Computed values

Q: What does LAK on r2SCAN geometries give for an H atom (of a hydroxyl; nearest O at 0.992 and 1.69 Å; its O has Ga at 1.93 Å (which has 3 O), In at 2.62 Å (6 O)) at interstitial H (charge -1; as a hydroxyl; nearest metals Ga at 2.2 Å, Zn at 2.3 Å, Ga at 2.7 Å, Ga at 2.7 Å and In at 3.0 Å) in glassy InGaZnO₄ (remark: such values missed their lab check, which had only other elements; a learned potential made the glass; metals trap two of the electrons, and in HSE06 such forms are almost never as stable as charge +1)?
A: The ²H quadrupole coupling constant C_Q is 0.214 MHz and the ηQ is 0.07.

Task: estimate the r2SCAN+rVV10 result for a surface Mo atom (bonded to 10 Mo, and to Cl and W of the adsorbate; 0.1 Å above the adsorbate-free surface's top heavy atom) beside the adsorbed product of the step WCl5 → WCl4* + Cl* on uncovered (110) face of molybdenum (at a coverage of 0.89/nm²) (remark: the product may have lower forms).
Answer: d_min(Mo–Mo) 2.62 Å, maximum bond distance r_max(Mo–Mo) 3.18 Å, bond length between surface Mo and adsorbate Cl 2.53 Å and bond length between surface Mo and adsorbate W 3.16 Å

Task: estimate the r²SCAN result for a complex of substitutional titanium on the silicon site and a hydrogen interstitial (Ti_Si–Hᵢ) in β-silicon nitride (charge -2, Cs symmetry, local vibrational mode: the 7th highest of 7, mostly of atoms other than the defect's H, in a phonon gap) (remark: its lab check passed, but had no case like this).
Answer: ν_harm 780 1/cm

Task: estimate the optB88-vdW//rev-vdW-DF2 result for CHCHCO* → CCHCO* + H* on Ni(111) (remark: not checked against measurements).
Answer: reaction energy for separately adsorbed reactants and products 0.11 eV

Task: estimate the PBEsol ΔSCF on r2SCAN+rVV10 geometries result for a C atom (in a molecule with no bond to the surface; bonded to 3 H and C) of intact adsorbed SiMe3(OEt) on α-cristobalite SiO2(101) with 4.9 single silanols per nm² (coverage 0.61 per nm²) (remark: not checked against measurements).
Answer: core-level C 1s binding-energy shift (relative to C bonded to 3 H and C in gaseous SiMe3(OEt)) -0.06 eV

Q: What does optB88-vdW//rev-vdW-DF2 give for the reaction WOCl₄* + H* → WOCl₃* + HCl* on the W(110) surface (remark: this method puts whole depositions too far uphill)?
A: The reaction energy for separately adsorbed reactants and products is 1.10 eV.

Q: What does B2GP-PLYP-D3(BJ)//ωB97X-D3(BJ) give for the reaction AlFI(g) → AlF(g) + I(g) (remark: not checked against measurements)?
A: The bond dissociation energy D_0 is 1.51 eV.

Q: What does RPBE//rev-vdW-DF2 give for SiI₃N(CH₃)₂ on Si-terminated hexagonal MoSi₂(101̄1) (remark: the same calculation in rev-vdW-DF2 missed its lab check)?
A: The energy of adsorption (negative = exothermic) is 0.30 eV and the E_f vs. CH₄(g), NH₃(g), SiH₄(g), HI(g) and H₂(g) is 0.52 eV.

Q: What does HSE give for Al on Hf's site in HfO2 (P42/nmc) (with the pure elements as reservoirs) (remark: a hybrid suits this metal reservoir poorly; not checked against measurements)?
A: The defect formation energy at mid-gap is 2.76 eV, the preferred defect charge q with the electron chemical potential at mid-gap is -1 e, the E_form at the VBM (q = +1) is 2.90 eV and the E_form at the VBM (q = -1) is 5.92 eV.

Q: What does r2SCAN-D4/SMD//B3LYP-D4 give for the aq. reaction producing SiH₃(NH₂) + Si(NH₂)₄ from NH₃ + Si(NH₂)₃(NHSiH₃) (undissociated species, c = 1 mol/L, pure H2O as implicit solvent only) (remark: checked against only a few measurements)?
A: The Gibbs free energy of reaction at 25 °C is 11.6 kJ mol⁻¹.

Task: estimate the r2SCAN+rVV10 result for Si-doped monoclinic ZrO₂ (P21/c) with 6.25% of cation sites substituted (cell and ions relaxed to zero stress, single Zr₃₀Si₂O₆₄ SQS cell).
Answer: average transverse effective charge Z*T of Si 3.88 e, average transverse effective charge Z*T of Zr 5.27 e and average transverse effective charge Z*T of O -2.59 e

Q: What does ωB97M-V//ωB97X-D3(BJ) give for the gas-phase dissociative electron attachment e⁻ + ZnMe(NEt2) → ZnMe⁻ + NEt2 (remark: not checked against measurements)?
A: The thermodynamic threshold (T = 0 K) is 2.25 eV.